[HSE06+D3] AgGaP2S6 (C2, no. 5): onset of strong absorption (10 per μm) = 3.862 eV, reflectance at 589 nm = 19.86 %, refractive index at 589 nm = 2.608, extinction coefficient at 589 nm = 0.000, refractive index at 193 nm = 2.788, extinction coefficient at 193 nm = 1.264
[DFT-PBEsol] ordered Si0.5Ge0.5(0001) surface (P-6m2, no. 187), 12.9 Å thick hydrogen-passivated film: calculated band gap = 0.61 eV; vs experimental value: Si0.5Ge0.5 (alloy, amorphous): optical gap 1.45 eV (film, hydrogenated a-Si,Ge:H, about 50 at.% Ge, glow discharge, Tauc plot)
[DFT-r2SCAN] Hf4CuGaC2 (P-6m2), neutral Hf vacancy (site 1 of 2), 32-atom cell: mean outward shift of the defect site's first shell of neighbours = 0.145 Å, largest shift of a host atom = 0.309 Å
[r2SCAN+rVV10] As3Se4 (R-3m), sheet, 1 layer: density of states within about 0.2 eV of the Fermi level = 0.409 states/eV per atom